Computed values

r²SCAN on r²SCAN+rVV10 geometries gives a substrate-free Hf0.5Zr0.5O2 film with a thickness of 6 cation layers, cut parallel to the (001) plane of the polar Pca21 crystal (polar axis c, Hf and Zr in alternate planes, 1×2 cell, with 2 × (OH⁻ added on the positive face and H⁺ added on the negative face), doped with 1 Ba for Hf and 1 O vacancy per 53 Å² cell, dopants in the outermost cation layer at the polarization's negative face) (remark: the same calculation in r2SCAN+rVV10 missed its lab check; includes a rearrangement of a face with the dopants in the middle) a Ba segregation energy with respect to the film middle (negative = segregation favored) of -2.517 eV per Ba.